TiN(001)/monoclinic ZrO2(010)/TiN(001) capacitor with excess oxygen (5.5 atoms/nm²), N atom (bonded to 5 Ti at 2.01 to 2.40 Å and 1 La at 3.01 Å; bonded to the added La; in the electrode's outer plane) at La on Zr's site (2.8 Å into the monoclinic ZrO2(010) from the electrode's outer plane) in a stack | DFT (r2SCAN) (remark: one small model of the interface; includes a wider rearrangement of the stack) | Bader charge on N in the ground state -1.65 e
silanol-terminated SiO2 (α-cristobalite, (101) face) with 4.9 single ≡Si–OH sites per nm², N atom (in C4H12N, which has no bond to the surface; bonded to 2 H and 2 C; donating 2 H bonds to O) of reacted HNEt2 (turned into C4H12N (with H from the slab, with no bond to the surface)), coverage 0.61 per nm² | r2SCAN on r2SCAN+rVV10 geometries (remark: other products may be lower) | Bader charge on N in the ground state -1.18 e | net Bader charge of the core-ionized nitrogen atom, core-hole charge included -1.20 e | Bader electron gain ΔN of the adsorbate in response to core ionization (overestimates the transferred charge) 0.14
wurtzite AlN (space group P63mc), S on N's site next to a vacancy of Al, charge -2 | DFT (r2SCAN) | mean Bader charge on 2 N atoms at 2.5 Å from the defect centre -2.31 e | mean Bader charge on 2 Al atoms at 2.6 Å from the defect centre 2.37 e | Bader effective charge of an individual Al atom at a distance of 2.7 Å from the defect center 2.37 e | Bader effective charge of an individual N atom at a distance of 2.7 Å from the defect center -2.35 e | Bader effective charge of an individual Al atom at a distance of 2.9 Å from the defect center 2.40 e | Bader effective charge of an individual N atom at a distance of 3.0 Å from the defect center -2.40 e
adsorbate-free Al (111) facet, N atom (in C2H6N; bonded to 2 C, and to Al of the surface) of the adsorbed product of the step SiMe3(NMe2) → SiMe3* + NMe2*, coverage 0.91 per nm² | r2SCAN on r2SCAN+rVV10 geometries (remark: the product may have lower forms) | Bader charge on N in the ground state -1.47 e | net Bader charge of the core-ionized nitrogen atom, core-hole charge included -1.31 e | Bader electron gain ΔN of the adsorbate in response to core ionization (overestimates the transferred charge) 0.44